DFT results

A free-standing 1.13 nm thick (111) film of Pt (Fm-3m, no. 225) (5-atomic-layer slab, ordered N adsorption on the top side at a coverage of 7.5 × 10¹⁴ atoms/cm², conduction along [1-21] at 300 K) was studied in DFT-PBEsol (remark: not checked against measurements; the adsorbed layer is unstable against desorbing as molecules), where its ballistic-limit G/W equals 18.8 G₀/nm, its specific ballistic conductance G<sub>b</sub>/A equals 1.29 ×10¹⁵ S/m², its ballistic conductance per area normalized to the bulk value equals 0.595, its conductivity ratio σ/σ<sub>bulk</sub> assuming equal, constant relaxation times equals 0.429 and its ballistic conductance normalized to the clean-film value in the same crystallographic direction equals 0.692.